transition-state theory with Eckart tunneling on r²SCAN-D4//ωB97X-D3(BJ) predicts that the gas-phase protolysis Nb((CH3)3CN)(N(CH3)2)3 + (CH3)2NNH2 → Nb(CH3N(CH3)NH)((CH3)3CN)(N(CH3)2)2 + HN(CH3)2 (remark: the same calculation in ωB97M-V missed its lab check on rates) has a log₁₀[k∞(100 °C)/(cm³ molec⁻¹ s⁻¹)] of -18.5, a log₁₀[k∞(200 °C)/(cm³ molec⁻¹ s⁻¹)] of -18.1, a log₁₀[k∞(300 °C)/(cm³ molec⁻¹ s⁻¹)] of -17.8 and a log₁₀[k∞(400 °C)/(cm³ molec⁻¹ s⁻¹)] of -17.6.
transition-state theory with Eckart tunneling on PW6B95-D3(BJ)//ωB97X-D3(BJ) gives the gas-phase protolysis TaH3Cp2 + CH3CH2OH → TaH3(CH3CH2O)Cp + CpH (remark: the same calculation in ωB97M-V missed its lab check on rates; part of the path wasn't followed, so the barrier may be higher) a log₁₀[k∞(100 °C)/(cm³ molec⁻¹ s⁻¹)] of -33.7, a log₁₀[k∞(200 °C)/(cm³ molec⁻¹ s⁻¹)] of -29.7, a log₁₀[k∞(300 °C)/(cm³ molec⁻¹ s⁻¹)] of -27.0 and a log₁₀[k∞(400 °C)/(cm³ molec⁻¹ s⁻¹)] of -25.1.
transition-state theory with Eckart tunneling on CCSD(T)//ωB97X-D3(BJ) predicts that the gas-phase addition of H2S to MoO2Br2 to form MoO(OH)(SH)Br2 (remark: not checked against measurements; may be far slower at low pressure; its basis overbinds saddles with such heavy atoms, so the barrier is probably too low) has a log₁₀[k∞(100 °C)/(cm³ molec⁻¹ s⁻¹)] of -26.6, a log₁₀[k∞(200 °C)/(cm³ molec⁻¹ s⁻¹)] of -24.0, a log₁₀[k∞(300 °C)/(cm³ molec⁻¹ s⁻¹)] of -22.2 and a log₁₀[k∞(400 °C)/(cm³ molec⁻¹ s⁻¹)] of -20.9.
transition-state theory with Eckart tunneling on PBE0-D3(BJ)//ωB97X-D3(BJ) predicts that the gas-phase addition MoO2(acac)2 + BH3 → MoH(O)(BH2O)(acac)2 (acac: acetylacetonate) (remark: not checked against measurements; overstated, as the saddle lies below the reactants; may be far slower at low pressure) has a log₁₀[k∞(100 °C)/(cm³ molec⁻¹ s⁻¹)] of -9.2, a log₁₀[k∞(200 °C)/(cm³ molec⁻¹ s⁻¹)] of -9.5, a log₁₀[k∞(300 °C)/(cm³ molec⁻¹ s⁻¹)] of -10.1 and a log₁₀[k∞(400 °C)/(cm³ molec⁻¹ s⁻¹)] of -10.6.
transition-state theory with Eckart tunneling on CCSD(T)//ωB97X-D3(BJ) predicts that the gas-phase abstraction Ti(CH3)Cl3 + O → Ti(CH2)Cl3 + OH (remark: not checked against measurements; a lower saddle may exist; its basis overbinds saddles with such heavy atoms, so the barrier is probably too low) has a log₁₀[k∞(100 °C)/(cm³ molec⁻¹ s⁻¹)] of -16.2, a log₁₀[k∞(200 °C)/(cm³ molec⁻¹ s⁻¹)] of -15.4, a log₁₀[k∞(300 °C)/(cm³ molec⁻¹ s⁻¹)] of -14.8 and a log₁₀[k∞(400 °C)/(cm³ molec⁻¹ s⁻¹)] of -14.3.
transition-state theory with Eckart tunneling on PW6B95-D3(BJ)//ωB97X-D3(BJ) gives the gas-phase reaction EtCpRh(CO)2 + N2H4 → Rh(NH2NH)(CO)2 + EtCpH (EtCpH: 1-ethylcyclopentadiene) (remark: the same calculation in ωB97M-V missed its lab check on rates) a log₁₀[k∞(100 °C)/(cm³ molec⁻¹ s⁻¹)] of -32.4, a log₁₀[k∞(200 °C)/(cm³ molec⁻¹ s⁻¹)] of -28.7, a log₁₀[k∞(300 °C)/(cm³ molec⁻¹ s⁻¹)] of -26.2 and a log₁₀[k∞(400 °C)/(cm³ molec⁻¹ s⁻¹)] of -24.5.
transition-state theory with Eckart tunneling on r²SCAN-D4//ωB97X-D3(BJ) predicts that the reaction of gaseous Pt(CH3)2(cod) with TiCl4 to give Pt(CH3)(cod)Cl and Ti(CH3)Cl3 (cod: 1,5-cyclooctadiene) (remark: not checked against measurements) has a log₁₀[k∞(100 °C)/(cm³ molec⁻¹ s⁻¹)] of -26.8, a log₁₀[k∞(200 °C)/(cm³ molec⁻¹ s⁻¹)] of -24.6, a log₁₀[k∞(300 °C)/(cm³ molec⁻¹ s⁻¹)] of -23.1 and a log₁₀[k∞(400 °C)/(cm³ molec⁻¹ s⁻¹)] of -22.0.
transition-state theory with Eckart tunneling on ωB97M-V//ωB97X-D3(BJ) gives the gas-phase conversion of WF4I2 to WF3I3 via protonolysis by HI with release of HF (remark: this method missed its lab check on rates) a log₁₀[k∞(100 °C)/(cm³ molec⁻¹ s⁻¹)] of -29.5, a log₁₀[k∞(200 °C)/(cm³ molec⁻¹ s⁻¹)] of -26.1, a log₁₀[k∞(300 °C)/(cm³ molec⁻¹ s⁻¹)] of -23.8 and a log₁₀[k∞(400 °C)/(cm³ molec⁻¹ s⁻¹)] of -22.1.
transition-state theory with Eckart tunneling on PW6B95-D3(BJ)//ωB97X-D3(BJ) gives the gas-phase conversion of SiH2Cl2 to SiHBrCl2 via protonolysis by HBr with release of H2 (remark: the same calculation in ωB97M-V missed its lab check on rates) a log₁₀[k∞(100 °C)/(cm³ molec⁻¹ s⁻¹)] of -33.0, a log₁₀[k∞(200 °C)/(cm³ molec⁻¹ s⁻¹)] of -28.7, a log₁₀[k∞(300 °C)/(cm³ molec⁻¹ s⁻¹)] of -25.9 and a log₁₀[k∞(400 °C)/(cm³ molec⁻¹ s⁻¹)] of -23.8.
transition-state theory with Eckart tunneling on r²SCAN-D4//ωB97X-D3(BJ) gives the gas-phase ligand exchange Ru(EtCp)(dmpd) + AlCl3 → Ru(EtCp)Cl + Al(dmpd)Cl2 (dmpd: 2,4-dimethylpentadienyl) (remark: not checked against measurements; in ωB97M-V at 300 °C it's limited by the products' separation, so only an upper bound; overstated, as the saddle lies below the reactants; the pair may be trapped as a complex) a log₁₀[k∞(100 °C)/(cm³ molec⁻¹ s⁻¹)] of -29.6, a log₁₀[k∞(200 °C)/(cm³ molec⁻¹ s⁻¹)] of -25.0, a log₁₀[k∞(300 °C)/(cm³ molec⁻¹ s⁻¹)] of -21.9 and a log₁₀[k∞(400 °C)/(cm³ molec⁻¹ s⁻¹)] of -19.8.
transition-state theory with Eckart tunneling on PW6B95-D3(BJ)//ωB97X-D3(BJ) gives the gas-phase protolysis B(CH3)3 + CH3C(O)OH → B(CH3)2(OC(CH3)(O)) + CH4 (remark: the same calculation in ωB97M-V missed its lab check on rates) a log₁₀[k∞(100 °C)/(cm³ molec⁻¹ s⁻¹)] of -20.1, a log₁₀[k∞(200 °C)/(cm³ molec⁻¹ s⁻¹)] of -19.2, a log₁₀[k∞(300 °C)/(cm³ molec⁻¹ s⁻¹)] of -18.5 and a log₁₀[k∞(400 °C)/(cm³ molec⁻¹ s⁻¹)] of -17.9.
transition-state theory with Eckart tunneling on PBE0-D3(BJ)//ωB97X-D3(BJ) predicts that the gas-phase oxidative addition Cu(acac) + CH3CH2I → Cu(C2H5)(acac)I (acac: acetylacetonate) (remark: the same calculation in ωB97M-V missed its lab check on rates; overstated, as the saddle lies below the reactants; may be far slower at low pressure; backside and radical paths weren't searched) has a log₁₀[k∞(100 °C)/(cm³ molec⁻¹ s⁻¹)] of -9.9, a log₁₀[k∞(200 °C)/(cm³ molec⁻¹ s⁻¹)] of -10.7, a log₁₀[k∞(300 °C)/(cm³ molec⁻¹ s⁻¹)] of -11.3 and a log₁₀[k∞(400 °C)/(cm³ molec⁻¹ s⁻¹)] of -11.8.
transition-state theory with Eckart tunneling on ωB97M-V//ωB97X-D3(BJ) gives the gas-phase abstraction Ru(chd)(CO)3 + Br → Ru(cyclo[CH2CHCHCHCHCH])(CO)3 + HBr (chd: 1,3-cyclohexadiene) (remark: not checked against measurements; overstated, as the saddle lies below the reactants) a log₁₀[k∞(100 °C)/(cm³ molec⁻¹ s⁻¹)] of -11.6, a log₁₀[k∞(200 °C)/(cm³ molec⁻¹ s⁻¹)] of -11.7, a log₁₀[k∞(300 °C)/(cm³ molec⁻¹ s⁻¹)] of -11.7 and a log₁₀[k∞(400 °C)/(cm³ molec⁻¹ s⁻¹)] of -11.6.
transition-state theory with Eckart tunneling on r²SCAN-D4//ωB97X-D3(BJ) gives the gas-phase ligand exchange Ti(N(CH3)2)2Cl2 + SiH2Cl2 → Ti(N(CH3)2)Cl3 + SiH2ClN(CH3)2 (remark: not checked against measurements; a lower saddle may exist) a log₁₀[k∞(100 °C)/(cm³ molec⁻¹ s⁻¹)] of -20.8, a log₁₀[k∞(200 °C)/(cm³ molec⁻¹ s⁻¹)] of -20.0, a log₁₀[k∞(300 °C)/(cm³ molec⁻¹ s⁻¹)] of -19.4 and a log₁₀[k∞(400 °C)/(cm³ molec⁻¹ s⁻¹)] of -19.0.
transition-state theory with Eckart tunneling on r²SCAN-D4//ωB97X-D3(BJ) predicts that the gas-phase reaction Hf(CH3O)3Cp + SiH3NHSiH3 → Hf(N(SiH3)2)(CH3O)2Cp + CH3OH (second reactant: a molecular model of an imide bridge; surface modeled: silicon nitride) (remark: not checked against measurements) has a log₁₀[k∞(100 °C)/(cm³ molec⁻¹ s⁻¹)] of -19.6, a log₁₀[k∞(200 °C)/(cm³ molec⁻¹ s⁻¹)] of -18.9, a log₁₀[k∞(300 °C)/(cm³ molec⁻¹ s⁻¹)] of -18.4 and a log₁₀[k∞(400 °C)/(cm³ molec⁻¹ s⁻¹)] of -18.0.
transition-state theory with Eckart tunneling on ωB97M-V//ωB97X-D3(BJ) gives the gas-phase protolysis PtH2(MeCp)(CH3) + H2 → PtH3(MeCp) + CH4 (remark: this method missed its lab check on rates; part of the path wasn't followed, so the barrier may be higher) a log₁₀[k∞(100 °C)/(cm³ molec⁻¹ s⁻¹)] of -38.7, a log₁₀[k∞(200 °C)/(cm³ molec⁻¹ s⁻¹)] of -33.0, a log₁₀[k∞(300 °C)/(cm³ molec⁻¹ s⁻¹)] of -29.3 and a log₁₀[k∞(400 °C)/(cm³ molec⁻¹ s⁻¹)] of -26.6.
transition-state theory with Eckart tunneling on ωB97M-V//ωB97X-D3(BJ) gives the gas-phase protolysis BBr2OCH3 + CH3OH → BBr(OCH3)2 + HBr (remark: this method missed its lab check on rates) a log₁₀[k∞(100 °C)/(cm³ molec⁻¹ s⁻¹)] of -15.5, a log₁₀[k∞(200 °C)/(cm³ molec⁻¹ s⁻¹)] of -15.4, a log₁₀[k∞(300 °C)/(cm³ molec⁻¹ s⁻¹)] of -15.3 and a log₁₀[k∞(400 °C)/(cm³ molec⁻¹ s⁻¹)] of -15.2.
transition-state theory with Eckart tunneling on ωB97M-V//ωB97X-D3(BJ) gives the gas-phase conversion of Si(CH3)(OH)3 to Si(OH)4 via protonolysis by H2O with release of CH4 (remark: this method missed its lab check on rates) a log₁₀[k∞(100 °C)/(cm³ molec⁻¹ s⁻¹)] of -36.8, a log₁₀[k∞(200 °C)/(cm³ molec⁻¹ s⁻¹)] of -32.3, a log₁₀[k∞(300 °C)/(cm³ molec⁻¹ s⁻¹)] of -29.3 and a log₁₀[k∞(400 °C)/(cm³ molec⁻¹ s⁻¹)] of -27.2.
transition-state theory with Eckart tunneling on ωB97M-V//ωB97X-D3(BJ) predicts that the gas-phase abstraction SiH(CH3)3 + NH2 → Si(CH3)3 + NH3 has a log₁₀[k∞(100 °C)/(cm³ molec⁻¹ s⁻¹)] of -14.5, a log₁₀[k∞(200 °C)/(cm³ molec⁻¹ s⁻¹)] of -14.0, a log₁₀[k∞(300 °C)/(cm³ molec⁻¹ s⁻¹)] of -13.6 and a log₁₀[k∞(400 °C)/(cm³ molec⁻¹ s⁻¹)] of -13.3.
transition-state theory with Eckart tunneling on ωB97M-V//ωB97X-D3(BJ) gives the gas-phase reaction HfCp2Cl2 + Si(OSiH3)3 → HfCp2Cl + SiCl(OSiH3)3 (second reactant: a molecular model of an E′ centre, which is a threefold Si with an unpaired electron; surface modeled: silica) (remark: not checked against measurements; strong spin-orbit coupling is left out) a log₁₀[k∞(100 °C)/(cm³ molec⁻¹ s⁻¹)] of -18.9, a log₁₀[k∞(200 °C)/(cm³ molec⁻¹ s⁻¹)] of -18.5, a log₁₀[k∞(300 °C)/(cm³ molec⁻¹ s⁻¹)] of -18.2 and a log₁₀[k∞(400 °C)/(cm³ molec⁻¹ s⁻¹)] of -18.0.
transition-state theory with Eckart tunneling on r²SCAN-D4//ωB97X-D3(BJ) gives the gas-phase conversion of GeCl3NH2 to GeCl2(NH2)2 via protonolysis by NH3 with release of HCl (remark: the same calculation in ωB97M-V missed its lab check on rates) a log₁₀[k∞(100 °C)/(cm³ molec⁻¹ s⁻¹)] of -17.9, a log₁₀[k∞(200 °C)/(cm³ molec⁻¹ s⁻¹)] of -17.1, a log₁₀[k∞(300 °C)/(cm³ molec⁻¹ s⁻¹)] of -16.6 and a log₁₀[k∞(400 °C)/(cm³ molec⁻¹ s⁻¹)] of -16.2.
transition-state theory with Eckart tunneling on CCSD(T)//ωB97X-D3(BJ) gives the abstraction TaCl5(g) + GeH3(g) → TaCl4(g) + GeH3Cl(g) (remark: not checked against measurements; overstated, as the saddle lies below the reactants; strong spin-orbit coupling is left out; its basis overbinds saddles with such heavy atoms, so the barrier is probably too low) a log₁₀[k∞(100 °C)/(cm³ molec⁻¹ s⁻¹)] of -10.7, a log₁₀[k∞(200 °C)/(cm³ molec⁻¹ s⁻¹)] of -11.4, a log₁₀[k∞(300 °C)/(cm³ molec⁻¹ s⁻¹)] of -11.7 and a log₁₀[k∞(400 °C)/(cm³ molec⁻¹ s⁻¹)] of -12.0.
transition-state theory with Eckart tunneling on r²SCAN-D4//ωB97X-D3(BJ) gives the gas-phase protolysis Cu(iPr-amd) + (CH3)3CNH2 → Cu((CH3)3CNH) + HiPr-amd (HiPr-amd: N,N'-diisopropylacetamidine, iPr-amd: N,N'-diisopropylacetamidinate) (remark: the same calculation in ωB97M-V missed its lab check on rates; in ωB97M-V at 300 °C it's limited by the products' separation, so only an upper bound; overstated, as the saddle lies below the reactants; the pair may be trapped as a complex) a log₁₀[k∞(100 °C)/(cm³ molec⁻¹ s⁻¹)] of -16.9, a log₁₀[k∞(200 °C)/(cm³ molec⁻¹ s⁻¹)] of -15.1, a log₁₀[k∞(300 °C)/(cm³ molec⁻¹ s⁻¹)] of -13.9 and a log₁₀[k∞(400 °C)/(cm³ molec⁻¹ s⁻¹)] of -13.1.
transition-state theory with Eckart tunneling on r²SCAN-D4//ωB97X-D3(BJ) gives the vapor-phase ligand metathesis of SiH3OCH3 with BH3 giving SiH4 and BH2OCH3 (remark: not checked against measurements; overstated, as the saddle lies below the reactants) a log₁₀[k∞(100 °C)/(cm³ molec⁻¹ s⁻¹)] of -11.9, a log₁₀[k∞(200 °C)/(cm³ molec⁻¹ s⁻¹)] of -12.3, a log₁₀[k∞(300 °C)/(cm³ molec⁻¹ s⁻¹)] of -12.5 and a log₁₀[k∞(400 °C)/(cm³ molec⁻¹ s⁻¹)] of -12.7.
transition-state theory with Eckart tunneling on PBE0-D3(BJ)//ωB97X-D3(BJ) predicts that the gas-phase conversion of MoCl2I3 to MoClI4 via protonolysis by HI with release of HCl (remark: the same calculation in ωB97M-V missed its lab check on rates) has a log₁₀[k∞(100 °C)/(cm³ molec⁻¹ s⁻¹)] of -17.1, a log₁₀[k∞(200 °C)/(cm³ molec⁻¹ s⁻¹)] of -16.5, a log₁₀[k∞(300 °C)/(cm³ molec⁻¹ s⁻¹)] of -16.1 and a log₁₀[k∞(400 °C)/(cm³ molec⁻¹ s⁻¹)] of -15.8.
transition-state theory with Eckart tunneling on PW6B95-D3(BJ)//ωB97X-D3(BJ) gives the gas-phase silylation reaction ReCl5 + SiHCl3 → Re(SiCl3)Cl4 + HCl (remark: not checked against measurements; strong spin-orbit coupling is left out) a log₁₀[k∞(100 °C)/(cm³ molec⁻¹ s⁻¹)] of -30.9, a log₁₀[k∞(200 °C)/(cm³ molec⁻¹ s⁻¹)] of -27.5, a log₁₀[k∞(300 °C)/(cm³ molec⁻¹ s⁻¹)] of -25.2 and a log₁₀[k∞(400 °C)/(cm³ molec⁻¹ s⁻¹)] of -23.6.
transition-state theory with Eckart tunneling on PW6B95-D3(BJ)//ωB97X-D3(BJ) gives the gas-phase conversion of TaBr5 to Ta(OOH)Br4 via protonolysis by H2O2 with release of HBr (remark: the same calculation in ωB97M-V missed its lab check on rates) a log₁₀[k∞(100 °C)/(cm³ molec⁻¹ s⁻¹)] of -16.7, a log₁₀[k∞(200 °C)/(cm³ molec⁻¹ s⁻¹)] of -16.2, a log₁₀[k∞(300 °C)/(cm³ molec⁻¹ s⁻¹)] of -15.8 and a log₁₀[k∞(400 °C)/(cm³ molec⁻¹ s⁻¹)] of -15.5.
transition-state theory with Eckart tunneling on r²SCAN-D4//ωB97X-D3(BJ) predicts that the gas-phase silylation NiCp(NO) + SiH4 → Ni(SiH3)(NO) + CpH (remark: not checked against measurements; spin-contaminated) has a log₁₀[k∞(100 °C)/(cm³ molec⁻¹ s⁻¹)] of -35.7, a log₁₀[k∞(200 °C)/(cm³ molec⁻¹ s⁻¹)] of -29.4, a log₁₀[k∞(300 °C)/(cm³ molec⁻¹ s⁻¹)] of -25.3 and a log₁₀[k∞(400 °C)/(cm³ molec⁻¹ s⁻¹)] of -22.6.
transition-state theory with Eckart tunneling on PBE0-D3(BJ)//ωB97X-D3(BJ) gives the gas-phase silylation reaction IrCl3 + SiHCl3 → Ir(SiCl3)Cl2 + HCl (remark: not checked against measurements; overstated, as the saddle lies below the reactants; strong spin-orbit coupling is left out) a log₁₀[k∞(100 °C)/(cm³ molec⁻¹ s⁻¹)] of -9.6, a log₁₀[k∞(200 °C)/(cm³ molec⁻¹ s⁻¹)] of -9.6, a log₁₀[k∞(300 °C)/(cm³ molec⁻¹ s⁻¹)] of -9.9 and a log₁₀[k∞(400 °C)/(cm³ molec⁻¹ s⁻¹)] of -10.5.
transition-state theory with Eckart tunneling on PBE0-D3(BJ)//ωB97X-D3(BJ) (ωB97X-V for some structures) gives the gas-phase silylation reaction WOF4 + SiH2Cl2 → WO(SiHCl2)F3 + HF (remark: not checked against measurements) a log₁₀[k∞(100 °C)/(cm³ molec⁻¹ s⁻¹)] of -40.2, a log₁₀[k∞(200 °C)/(cm³ molec⁻¹ s⁻¹)] of -34.7, a log₁₀[k∞(300 °C)/(cm³ molec⁻¹ s⁻¹)] of -31.1 and a log₁₀[k∞(400 °C)/(cm³ molec⁻¹ s⁻¹)] of -28.6.
transition-state theory with Eckart tunneling on PBE0-D3(BJ)//ωB97X-D3(BJ) gives the gas-phase ligand exchange Ti(CH3)2CpCl + Al(CH3)3 → Ti(CH3)3Cp + Al(CH3)2Cl (remark: not checked against measurements; overstated, as the saddle lies below the reactants) a log₁₀[k∞(100 °C)/(cm³ molec⁻¹ s⁻¹)] of -13.3, a log₁₀[k∞(200 °C)/(cm³ molec⁻¹ s⁻¹)] of -13.1, a log₁₀[k∞(300 °C)/(cm³ molec⁻¹ s⁻¹)] of -13.5 and a log₁₀[k∞(400 °C)/(cm³ molec⁻¹ s⁻¹)] of -13.7.
transition-state theory with Eckart tunneling on PW6B95-D3(BJ)//ωB97X-D3(BJ) predicts that the protonolysis reaction Ta(CH3)3Cl2 + CH3C(O)OH → Ta(CH3C(O)O)(CH3)2Cl2 + CH4 in the gas phase (remark: the same calculation in ωB97M-V missed its lab check on rates) has a log₁₀[k∞(100 °C)/(cm³ molec⁻¹ s⁻¹)] of -16.9, a log₁₀[k∞(200 °C)/(cm³ molec⁻¹ s⁻¹)] of -16.6, a log₁₀[k∞(300 °C)/(cm³ molec⁻¹ s⁻¹)] of -16.5 and a log₁₀[k∞(400 °C)/(cm³ molec⁻¹ s⁻¹)] of -16.3.